Calculated properties

We ran MACE-MPA-0+D3(BJ) (machine-learned potential) on MgCdGa4O8 (space group F-43m) and found that its heat of formation is -2.10 eV/atom.
When GaInSb<sub>2</sub> (space group I-42d) is calculated with r2SCAN (remark: doubtful: it includes the strain energy of another functional's geometry), the heat of formation is -0.24 eV/atom.
We ran r2SCAN on Fe8MoTi2W (space group P3m1, No. 156) (remark: doubtful: it includes the strain energy of another functional's geometry) and found that its heat of formation is 0.11 eV/atom.
When Ga<sub>4</sub>P<sub>2</sub>AsSb (space group R3m) is calculated with r2SCAN (remark: doubtful: it includes the strain energy of another functional's geometry), the heat of formation is -0.37 eV/atom.
We ran PBEsol on SnNiNb<sub>4</sub> (space group P4/mcc) and found that its heat of formation is -0.05 eV/atom.
When Sn2AsPCl2 (space group Pm) is calculated with rVV10, the heat of formation is -0.45 eV/atom.
We ran PBEsol on wolframite indium orthotantalate (space group P2/c) and found that its heat of formation is -2.41 eV/atom.
When Na<sub>3</sub>Bi (trisodium bismuthide) (space group Fm-3m) is calculated with PBEsol, the heat of formation is -0.38 eV/atom. Experimentally, Na3Bi (hexagonal, P63/mmc) has a formation enthalpy of -45.5 kcal/mol (298 K).